Simulation summary

With r2SCAN, we obtain for tetragonal Zr2TiAuC (space group P4/mmm, tetragonal) a G of 104 GPa, an elastic modulus (E) of 257 GPa, a Poisson's ratio of 0.24, a calculated density of 8.57 g/cm3, a B of 165 GPa and an elastic anisotropy index Aᵁ of 0.25.